Computed values

Crystal	Space group	System	Theory	Remark	Result
PbGeS2	P4/mmm	-	DFT-r2SCAN	-	compression modulus 62 GPa
BaAl2Sn2O8	P-3	-	rigid-ion Morse (force field)	-	cell volume per atom 17.1 Å³/atom
triclinic C18H4Cl4As4S4	P-1	under 2 GPa pressure	r²SCAN+D3(BJ)	-	cell volume per atom 14.2 Å³/atom
monoclinic C6Br3F3	C2/c	-	r²SCAN+D3(BJ)	-	cell volume per atom 16.8 Å³/atom
hexagonal CoWAs2	P6_3/mmc	-	SOGGA11	-	cell volume per atom 15.4 Å³/atom
orthorhombic Zr3AlS	Cmcm	-	HSEsol	-	calculated band gap E_g 0.00 eV
RuOCl2	Immm	-	r²SCAN+D3(BJ)	-	d_max from O to its first coordination shell 1.822 Å
tetragonal Ca3Ag2Ga	P4/mmm	-	HISS	-	cell volume per atom 26.1 Å³/atom
tetragonal Re4Fe2PtPd3	P4mm	with the lattice vectors of Re4Fe2PtNi3	vdW-DF-cx	-	total magnetic moment per atom 0.28 Bohr magnetons per atom
tetragonal La3ZnN	P4/mmm	-	SevenNet-0 (machine-learned potential)	without LO-TO splitting	highest optical phonon frequency at Γ 230 cm-1
orthorhombic Sc4P2SbAsO16	Immm	ε = +2.4% along [010], all other strain components zero	mBJ	-	calculated direct band gap 2.679 eV
Ba2AlGaSn2H2	P3m1	+1.5% uniaxial strain along [0001]	DFT-PBEsol	-	cell volume per atom 23.6 Å³/atom